Hf2S5Se3Zr2 (P3m1), arsenic substituting for sulfur (site 5 of 5), 1 in every 15 substituted; rVV10 (remark: doubtful); net spin moment of the cell 0.121 μB; largest spin moment on one atom 0.033 μB
AgCrPd2 (P4/mmm); PET-OMat-S (machine-learned potential); volume 15.6 Å³/atom
Ag3AuBa2Sn4 (P-4m2); DFT (r2SCAN); density of states within about 0.4 eV of the Fermi level 0.459 states/eV per atom
F4Fr5H (I4/m), (001) surface, film thickness 6.1 Å; HISS; theoretical smallest direct gap 3.594 eV
MoRh6Sn (P4/mmm), bismuth substituting for tin, 1 in every 4 substituted; hybrid DFT (HSE06); density of states within about 0.4 eV of the Fermi level 0.430 states/eV per atom
CaGa2PtRh (P4/nmm), (100) surface, film thickness 8.5 Å; r2SCAN+rVV10; work function 4.15 eV
SSb3Sc4 (Cmmm); DFT (r2SCAN); formation energy -1.34 eV/atom
C4NbSiTa2 (P3m1), (11-20) surface, film thickness 4.9 Å; DFT (r2SCAN); mean distance to the nearest neighbour 1.945 Å; distance between the film's outermost nuclei 3.547 Å; shortest distance between two atoms 1.807 Å
Au2HfZr (P4mm); DFT (r2SCAN); density of states within about 0.4 eV of the Fermi level 0.480 states/eV per atom
Al2CaTe4 (Cccm), germanium substituting for aluminum, 1 in every 12 substituted; DFT (r2SCAN); lattice constant a 6.781 Å; lattice constant b 11.55 Å; lattice constant c 11.54 Å; mean distance from the doped site to its 4 nearest neighbours 2.731 Å; change in volume per atom 0.189 %
N4Ta2TiW (P3m1), (11-20) surface, film thickness 5.8 Å; DFT (r2SCAN); work function 4.42 eV
Nb5Te4 (I4/m), (101) surface, film thickness 3.4 Å; PET-OMat-S (machine-learned potential); surface energy 1.06 J/m2
Ag12AlMg3 (P4/mmm), neutral aluminum self-interstitial, supercell of 32 atoms; DFT (r2SCAN) (remark: doubtful); density of states within about 0.4 eV of the Fermi level 0.303 states/eV per atom
Ge2WZr2 (P4/mbm), (100) surface, film thickness 6.8 Å; WC (remark: doubtful: it includes the strain energy of another functional's geometry); surface energy 2.48 J/m2
Mg7In2 (P-31m); MACE-MPA-0 (machine-learned potential); shear modulus (Hill average) 12.55 GPa; Young's modulus (Hill average) 33.79 GPa; elastic constant C11 52.64 GPa; elastic constant C12 31.04 GPa; elastic constant C13 24.99 GPa; elastic constant C33 62.19 GPa
Hf3Zr3Co4Si6 (Amm2); hybrid DFT (HSE06); density of states within about 0.4 eV of the Fermi level 0.475 states/eV per atom
Co3FePd3 (Imm2), (010) surface, film thickness 5.3 Å; EAM (force field); surface energy 1.81 J/m2
WNi7 (P-6m2), Pt substituting for Ni (site 2 of 3), 1 in 21; DFT (PBEsol); substitution energy -0.13 eV
GaIn2N4Sc (R3m), magnesium substituting for indium (site 2 of 2), 1 in every 8 substituted; DFT (PBEsol); substitution energy -1.24 eV
I2PTa2Te7 (P1), two dopants in close proximity; MS2 (remark: doubtful: it includes the strain energy of another functional's geometry); interaction energy of the pair (negative for attraction) -0.622 eV
Ni3Sb (Pm-3n), Bi substituting for Sb, 1 in 8; AM05; density of states within about 0.4 eV of the Fermi level 1.182 states/eV per atom
GeSc4Te4 (C2/m), (110) surface, film thickness 15.1 Å; hybrid DFT (HSE06); theoretical band gap 0.53 eV
BaIn2Y (P4/mmm), neutral indium vacancy, supercell of 32 atoms; HISS; density of states within about 0.4 eV of the Fermi level 0.514 states/eV per atom
AuInZr (P6_3mc), (11-20) surface, film thickness 11.4 Å; r2SCAN+SOC; work function 4.46 eV